Simulation summary

According to ωB97M-V/SMD//B3LYP-D4 with no outer waters, the aqueous-phase complex formation equilibrium [Ga(H2O)6]³⁺ + C2F3O2⁻ ⇄ [Ga(C2F3O2)(H2O)5]²⁺ + H2O (ligand, in any protonation state: trifluoroacetate) (remark: this method missed its lab check; the method's mean absolute error on like measurements is 8.1 log units) has a decadic logarithm of the complexation constant at 25 °C of 6.2 and a standard Gibbs free energy change for the reaction at 25 °C of -35.7 kJ mol⁻¹.